Computed values

CuNbZn [P$\bar{6}$m2] was studied in PET-MAD-S 1.6 (machine-learned potential), where its mean atomic volume equals 14 Å³/atom. Within HSE, BaPdSiZn$_{2}$ [I4mm] (shear strain of +1.5% between the [110] and [001] directions) is found to have a near-Fermi-level density of states (DOS, window half-width ≈ 0.2 eV) of 0.384 states/eV per atom, a strain energy of 0.448 meV/atom and a shearing stress (τ) of 0.479 GPa. AlBSe$_{4}$Zn [I$\bar{4}$] (lattice parameters set to ZnAlBS$_{4}$ values) was studied in r²SCAN (remark: without LO-TO splitting), where its maximum zone-center phonon frequency (no LO-TO splitting) equals 644 cm^-1. Al$_{2}$Ga$_{5}$P$_{3}$Sb$_{4}$ [R3m] (pressure: 6 GPa) was studied in r2SCAN+SOC, where its mean atomic volume equals 23 Å³/atom. InSe$_{3}$Y [Cm] was studied in rVV10, where its mean atomic volume equals 30 Å³/atom. GaHf$_{3}$Rh$_{6}$Zn$_{2}$ [Immm] was studied in GGA-PBEsol, where its polycrystalline P-wave velocity equals 4.603 km/s, its S-wave velocity of the polycrystalline material equals 1.892 km/s and its Debye temperature from elastic constants equals 258.9 K. Within r²SCAN, AgIn$_{2}$LiS$_{4}$ [I$\bar{4}$] (lattice parameters set to LiAgGa$_{2}$S$_{4}$ values) is found to have a calculated smallest direct gap of 2.059 eV. Within rVV10, ordered Zr$_{0.5}$Ti$_{0.5}$Se$_{2}$ [P2/m] ((100) biaxial strain, ε = +1.5%) is found to have a strain energy of 3.807 meV/atom and an average in-plane stress (tensile positive) of 1.699 GPa. MgTe [F$\bar{4}$3m] (lattice parameters set to MnTe values) was studied in PET-OMat-S (machine-learned potential) (remark: without LO-TO splitting), where its maximum zone-center phonon frequency (no LO-TO splitting) equals 246 cm^-1. Experiment gives unstrained MgTe (phase not stated) a zone-centre TO phonon of 235 cm⁻¹ (300 K, Raman spectroscopy). Au$_{2}$Rb$_{2}$SSe [Amm2] was studied in HSE, where its calculated band gap equals 2.8 eV. As$_{2}$In$_{5}$N$_{2}$Sb [R3m] was studied in PET-OMAD-S (machine-learned potential), where its ΔH$_{f}$ equals 0.2 eV/atom. Within DFT-LDA, Ca$_{2}$H$_{2}$Se [I4/mmm] is found to have a ΔH$_{f}$ of -1.4 eV/atom. Within vdW-DF-cx, As$_{2}$BrLaO$_{4}$ [P4/mmm] (remark: doubtful: the gap is so narrow that the bands may be inverted) is found to have a m$_{h}$* (harmonic average over directions) of 0.972 m0. Within HSE, Ba2ZrTiSe6 [Fm-3m] (remark: doubtful: the gap is so narrow that the bands may be inverted) is found to have a m$_{h}$* (harmonic average over directions) of 0.444 m0. Sb2AsS2 [C2/m] was studied in DFT-LDA, where its calculated band gap equals 0.0 eV. HfNi$_{2}$Si$_{2}$ [Fmmm] was studied in MACE-MPA-0 (machine-learned potential), where its mean atomic volume equals 14 Å³/atom.